| formula | symmetry | case | functional | remark | result |
|---|---|---|---|---|---|
| B1 Mg3 N3 | P4/mmm | -1% biaxial strain in the (001) plane | TPSSh | - | calculated VBM–CBM gap 1.00 eV |
| Ba1 Ca2 O1 P2 Sr1 | I4mm | -0.5% uniaxial strain along [001] | LDA | - | strain energy 0.208 meV atom⁻¹; σ_uniaxial (tensile > 0) -0.496 GPa |
| BaCaGe4S10 | P1 | - | PBEsol | doubtful | εs 17.7 |
| Au1 Pt2 Zn3 | P4/mmm | - | optB88-vdW | - | formation energy from the elements -0.53 eV atom⁻¹ |
| HfZrO4 | Cmmm | +1.5% biaxial strain in the (100) plane | PET-MAD-S 1.6 (machine-learned potential) | - | κl,avg (300 K) 14.23 W/m·K; direction-averaged lattice contribution to the thermal conductivity at 300 K with every element isotopically pure 14.34 W/m·K |
| Sn1 Ta3 | Cmcm | - | r2SCAN | - | lowest ω_opt(Γ) (< 0 if imaginary) -106.6 1/cm |
| K3 Nb1 Se1 Te3 | R3m | - | r2SCAN | without LO-TO splitting | highest Γ-point phonon frequency 315 1/cm |
| full-Heusler FeCo2Sn | - | - | r2SCAN | - | atomic volume 13.2 Å³/atom |
| C2 Ge5 Sn1 | Cmm2 | - | LDA | - | atomic volume 17.2 Å³/atom |
| Cs1 N2 V1 | Fd-3m | - | PBEsol | - | formation energy from the elements -0.86 eV atom⁻¹ |
| Gd2 N1 | R-3m | - | PBEsol+U | - | electronic density of states near the Fermi level (within about 0.2 eV) 0.578 states/eV per atom; average band velocity magnitude at EF 3.888 10⁵ m/s; spin polarization near the Fermi level -6.20 %; largest single-site spin moment (m_max) 7.036 μ_B |
| Au4 Cu2 Ga1 | I4/mmm | - | PBEsol | - | bulk modulus B0 131 GPa |
| Al6 Co1 Pd4 Ru1 | I4/mmm | - | PBEsol | - | formation energy from the elements -0.82 eV atom⁻¹ |
| Ir1 Ni1 Si1 | P4_2/mmc | - | LDA | - | bulk modulus B0 245 GPa |
| Br2 Ca1 I2 K2 | Cm | - | SevenNet-l3i5+D3(BJ) (machine-learned potential) | - | bulk modulus B0 15 GPa |
| As1 Cs2 P1 Sr2 | P4mm | - | PET-OMAD-S (machine-learned potential) | without LO-TO splitting | highest Γ-point phonon frequency 189 1/cm |
| C1 Y2 | Cmcm | - | LDA | - | electronic density of states near the Fermi level (within about 0.2 eV) 0.967 states/eV per atom |
| C1 N1 Ti2 V2 | Pm | - | r2SCAN | - | crystallographic density Dx 5.352 g/cc; ⟨dNN⟩ 2.020 angstrom; a-axis lattice constant 4.702 angstrom; length of lattice vector b 2.948 angstrom; c 5.005 angstrom; conventional unit cell angle β 90.19 ° |
| As1 Ga1 Ge1 Se1 | P3m1 | - | r²SCAN+D3(BJ) | - | crystallographic density Dx 5.036 g/cc; ⟨dNN⟩ 2.438 angstrom; a-axis lattice constant 3.775 angstrom; c 7.915 angstrom; average Se-site bond length (3 nearest neighbors) 2.456 angstrom |
| Pt1 S4 Se2 Sn2 | C2/m | +1% biaxial strain in the (100) plane | HSE06+D3(BJ) | - | calculated VBM–CBM gap 1.08 eV |
| In1 Pd1 Pt1 Sc1 | F-43m | - | HSE12 | - | lowest ω_opt(Γ) (< 0 if imaginary) 79.85 1/cm |
| Ag2 C4 K1 N4 Na1 | P2/m | at 6 GPa | PBE0 | - | atomic volume 15.4 Å³/atom |
| Nb3 Ru1 | Immm | - | HSE06 | - | atomic volume 16.6 Å³/atom |
| Bi2 Ga1 In1 | I-42d | - | LDA | - | lowest ω_opt(Γ) (< 0 if imaginary) 27.31 1/cm |